Simulation summary

r²SCAN+rVV10 run on RhGe2Te2Se2 (C2/m) finished: formation energy = -0.28 eV/atom
r²SCAN+rVV10 run on Bi4AuPd (P21/c) finished: formation energy = -0.10 eV/atom
r²SCAN+rVV10 run on InPdTe4 (C2/m) finished: formation energy = -0.28 eV/atom
r2SCAN meta-GGA run on CuMgY (P-62m) finished: formation energy = -0.20 eV/atom
r2SCAN meta-GGA run on BiKP4O12 (P21) finished: formation energy = -2.25 eV/atom
r2SCAN meta-GGA run on Am6VO12 (R-3) finished: formation energy = -3.13 eV/atom
r2SCAN meta-GGA run on Ga10RhLa2 (I4/mmm) finished: formation energy = -0.61 eV/atom
r²SCAN+U+rVV10 run on RuMnCsCl6 (P312) finished: formation energy = -1.38 eV/atom
r²SCAN+rVV10 run on CeCaNa2Se4 (P2/m) finished: formation energy = -1.82 eV/atom
r²SCAN+rVV10 run on C20H26FNO2 (P1) finished: formation energy = -0.20 eV/atom
r2SCAN meta-GGA run on CrSiAsO (Pmc21) finished: formation energy = -0.91 eV/atom
r2SCAN meta-GGA run on Ta2CAs (P63/mmc) finished: formation energy = -0.67 eV/atom